First-principles data

LiMnOs3 in C2/m by r2SCAN meta-GGA → magnetic moment 0.00 μB per atom
Ag2SnTe3 in Immm, no. 71 by r2SCAN+rVV10 → magnetic moment 0.00 μB per atom
GeS6Ti2Zn in P-1, no. 2 by r2SCAN+rVV10 → magnetic moment 0.00 μB per atom
Be4P2S in R-3m, no. 166 by r2SCAN+rVV10 → magnetic moment 0.00 μB per atom
CuHg3AlO5 in P21/c by r2SCAN+rVV10 → magnetic moment 0.00 μB per atom
N4SiSnZn2 in Pc, no. 7 by r2SCAN+rVV10 → magnetic moment 0.00 μB per atom
Be4P2Te in P42/nmc by r2SCAN+rVV10 → magnetic moment 0.00 μB per atom
S3Sc2 in C2/c, no. 15 by r2SCAN+rVV10 → magnetic moment 0.00 μB per atom
Ba6Ir5Ni5O30Rb4 in P-3m1, no. 164 by r2SCAN meta-GGA (remark: the magnetic order is undecided) → magnetic moment 0.42 μB per atom
BaIrKNiO6 in C2/m, no. 12 by r2SCAN meta-GGA (remark: the magnetic order is undecided) → magnetic moment 0.00 μB per atom
Co5FeGa6 in Immm, no. 71 by r2SCAN meta-GGA → magnetic moment 0.00 μB per atom
IrO5Sc2 in Cmcm, no. 63 by r2SCAN meta-GGA (remark: the magnetic order is undecided) → magnetic moment 0.06 μB per atom
CuGa2Si2 in P-3m1, no. 164 by r2SCAN meta-GGA → magnetic moment 0.00 μB per atom
Ni3RuSb3 in P6_122, no. 178 by r2SCAN+rVV10 → magnetic moment 0.00 μB per atom
GeY2 in Pnma, no. 62 by r2SCAN meta-GGA → magnetic moment 0.62 μB per atom
Cd2Na2OTe2 in C2/m, no. 12 by r2SCAN meta-GGA → magnetic moment 0.00 μB per atom